DFT results

compound, space group, functional, quasi-particle pole strength at the valence band top, quasi-particle pole strength at the conduction band bottom
LaMg2TaN4, "Pmn21, No. 31", GW (G0W0 from r2SCAN), 0.76, 0.81
CuGaSnSe4, I-4, GW (G0W0 from r2SCAN), 0.71, 0.77
BaAg2SiSe4, "I-42m, No. 121", GW (G0W0 from r2SCAN), 0.78, 0.81
Cu2CdGeSe3S, "Cm, No. 8", GW (G0W0 from r2SCAN), 0.66, 0.72
CsCu3S2, "P-3m1, No. 164", GW (G0W0 from r2SCAN), 0.70, 0.79
AgCuHgSiS4, I-4, GW (G0W0 from r2SCAN), 0.71, 0.78